low-cristobalite SiO2(101) (single-silanol coverage: 4.9 nm⁻²), loss peak (mostly the bend of OH bonded to Hf and Si) in the infrared difference spectrum (after less before, reacting groups only, field normal to the surface, 20 cm-1 line width) of the step O-HfI3* + NH3 → O-HfI2(NH2)* + HI (earlier: HfI4 binds at O-H and loses I as HI), cell covering 1.6 square nanometres
functional: r2SCAN+rVV10
remark: such values missed their lab check in r2SCAN+rVV10; the product may have lower forms
harm. freq.: 1148 cm^-1